crystal, system, method, remark, Bader partial charge on the reacting Ru atom in the transition-state structure [e], Bader partial charge on the reacting C atom in the transition-state structure [e], Bader partial charge on the reacting H atom in the transition-state structure [e]
clean Ru(0001) surface, "reaction Ru(acac)3 → C15H20O6Ru* + H* (by C-H scission; Ru(acac)3 = tris(acetylacetonato)ruthenium) at a full inhibitor layer of acetic acid (bound by AcOH → C2H3O2* + ½ H2; 7.6 per nm²), surface cell area 1.57 nm²", r2SCAN+rVV10, "the inhibitors move aside, over an unknown barrier", 0.06, -0.15, -0.03